DFT results

monoclinic FeCr2Se4(010) surface in C2/m, thickness t = 3.6 Å
functional: PBEsol
density of states within about 0.2 eV of the Fermi level: 0.871 states/eV per atom
spin polarisation near the Fermi level: -12.83 %
largest spin moment on one atom: 1.936 μB

monoclinic FrHClBr in Pm, V_{Fr}× defect, periodic cell with 32 atoms
functional: N12
net spin moment of the cell: 1 μB
largest spin moment on one atom: 0.143 μB

cubic Co3Al(110) surface in Fm-3m, thickness t = 7.9 Å
functional: HISS
computed band gap: 0.0 eV

hexagonal Hf2Ge in P-62m, Ti_{Hf} defect (11-fold site), 1-in-18 replacement
functional: PBEsol
substitution energy: 0.4 eV

tetragonal disilicon carbide in I-4m2, V_{Si}× defect (next to 4 C), 54-atom host supercell, Si-rich regime
functional: LDA
remark: doubtful: it includes the strain energy of another functional's geometry
formation energy: 3.5 eV

trigonal Mn2SnF6 in P-31m, V_{Mn}× defect, periodic cell with 27 atoms
functional: LDA
net spin moment of the cell: 25 μB
largest spin moment on one atom: 4.852 μB

monoclinic strontium cobalt tungstate in P2_1/c, vanadium at the W position, 1-in-4 replacement
functional: LC-ωPBE
remark: doubtful
computed widest gap near the Fermi level: 5.994 eV

triclinic Bi3Sb3S4Te5 in P1, two-dimensional (2D) nanosheet, 2 monolayers
functional: rVV10
electron effective mass: 0.12 m_e

monoclinic zirconium(IV) molybdate in C2/m, Ta_{Mo} defect, 1-in-8 replacement
functional: r²SCAN+rVV10
net spin moment of the cell: 1 μB
largest spin moment on one atom: 0.782 μB

monoclinic W3MoS7Se in Pm, W_{S}× defect (site 5 of 7), 24-atom cell, chemical potentials of the pure elements
functional: MACE-MPA-0 (machine-learned potential)
remark: doubtful: it includes the strain energy of another functional's geometry
formation energy: 5.6 eV

orthorhombic TiW5AlCu in Pmm2
functional: EAM (force field)
energy of mixing from TiW5Al2 and TiW5Cu2 in the P-4m2 structure: -0.294 meV/atom

tetragonal Sr2ScO3Cl in P4/nmm, V_{Cl}× defect, 28-atom cell, chemical potentials of the pure elements
functional: PBEsol
formation energy: 4.4 eV

tetragonal Pd5Cu4(110) surface in I4/mmm, thickness t = 5.7 Å
functional: HSE06
density of states within about 0.2 eV of the Fermi level: 0.404 states/eV per atom

melilite-type Be2Y2SiO7
functional: SevenNet-0 (machine-learned potential)
formation energy: -3.2 eV/atom

monoclinic ScBiSb2Se6 in Cm, two-dimensional (2D) nanosheet, 2 monolayers
functional: HISS
computed smallest direct gap: 1.260 eV
hole mass (harmonic mean over directions): 0.821 m_e

orthorhombic CdZn5Se6 in C222, Fe_{Zn} defect (site 1 of 3), 1-in-10 replacement
functional: r²SCAN
lattice constant a: 5.735 Å
lattice constant b: 17.18 Å
lattice constant c: 5.773 Å
mean distance from the doped site to its 4 nearest neighbours: 2.461 Å
change in volume per atom: 0.141 %

BaAu2SiSe4 in I222, (001) surface, 4.1 Å film
functional: TM
remark: doubtful: it includes the strain energy of another functional's geometry
surface energy: 0.4 J/m2

tetragonal YCo2P2 in P4/nmm
functional: PBEsol
transverse speed of sound in a polycrystal: 3.593 km/s
elastic Debye temperature: 502.6 K

tetragonal Nb7Mo in I4/mmm
functional: HSE06
density of states within about 0.2 eV of the Fermi level: 1.062 states/eV per atom

HfTi2V2N5 in I4/mmm
functional: MACE-MPA-0 (machine-learned potential)
remark: without LO-TO splitting
highest zone-center phonon: 524 cm-1

TlCoB2O6 in R-3, Ni substituting for Co, 1 in 4
functional: r²SCAN+rVV10
remark: doubtful: the cells may be in different spin or electronic states, so their differences needn't come from the stated change
net spin moment of the cell: 13 μB
largest spin moment on one atom: 3.078 μB

CsTaSBr4 in C2, (100) surface, 11.3 Å film
functional: SCAN+rVV10
electron affinity: 4.5 eV

trigonal FrK2H3(11-20) surface in P-3m1, thickness t = 4.1 Å
functional: mTASK
ionization potential: 3.7 eV

monoclinic Y5ZrSb6 in C2/m, Zr_{Y}× defect (site 2 of 3), periodic cell with 36 atoms
functional: r²SCAN
density of states within about 0.4 eV of the Fermi level: 0.325 states/eV per atom